DFT results

Ti on the Al site at the coincidence interface between RuAl(110) and O-terminated α-quartz SiO2(0001), substitution at the most open Al site, coverage one solute per 1.26 nm², 10 and 6 surface cells matched, relative rotation 0°, SiO2 strained 1.1% and -1% by DFT (r2SCAN) (remark: not checked against measurements; an idealized interface, with no sites tried inside the SiO2; the partner has distorted; may not be fully relaxed; the host has moments that may be an artifact; the interface was relaxed in a higher electronic state) -> bulk-to-segregation-site energy difference for the solute, substitutional in bulk RuAl as reference (negative = exothermic segregation) 0.36 eV